DFT results

Formula, Space group, System, Method, Remark, ⁶⁹Ga quadrupole coupling constant [MHz], Asymmetry parameter of the electric-field-gradient (EFG) tensor, Site spin magnetisation (Voronoi-cell integration) [electrons], Integrated s spin density inside the atomic PAW sphere [electrons], l = 1 component of the spin population in the atom's PAW sphere [electrons], Integrated d spin density inside the atomic PAW sphere [electrons]
wurtzite GaN, "P63mc, No. 186", "complex of a N interstitial and a Fe atom occupying a Ga lattice site, charge +1, spin 5/2, about C1 symmetry, nucleus: Ga with 4 N at 1.90 to 2.01 Å, 3.47 Å from the atom with the most spin", hybrid DFT (HSE06), a state with opposed spins is lower; not HSE06's ground state, 51.1, 0.21, 0.035, 0.006, 0.031, 0.007